Simulation summary

Formula, Symmetry, Case, Method, Result
BaSr4O5, R-3m, -, DFT (r2SCAN), bulk modulus 89 GPa
A15 Mo3Al, Pm-3n, -, DFT (r2SCAN), "spin polarisation of the current, negative for the minority spin 0.00 %; lowest plasma frequency of any direction 4.20 eV; highest plasma frequency of any direction 4.20 eV; resistivity times mean free path 14.4 10⁻¹⁶ Ω m²; resistivity times mean free path, along the best axis 14.4 10⁻¹⁶ Ω m²; resistivity times mean free path, along the worst axis 14.4 10⁻¹⁶ Ω m²"
Zr9Mo4B, P63/mmc, (10-11) surface, DFT (r2SCAN), work function 3.8 eV
NbRhSb (niobium rhodium antimonide), Pnma, -, DFT (r2SCAN), largest atomic moment 0.57 μB; magnetisation 0.00 T; size of the spin polarisation at Fermi level 0.00 %; lead of parallel spins over the best other order -12 meV per magnetic atom
Rh2ZrSi (rhodium zirconium silicide), Pnma, (122) facet, DFT (r2SCAN), work function 4.4 eV
Ca3N (calcium nitride), P63/mcm, -, r2SCAN+rVV10, net moment 0.0 μB per atom
Sc-Ir-Ga compound Sc5Ir2Ga5, Immm, (011) facet, DFT (r2SCAN), work function 3.3 eV
orthorhombic yttrium cobaltite, -, -, hybrid DFT (HSE06), computed band gap 3.2 eV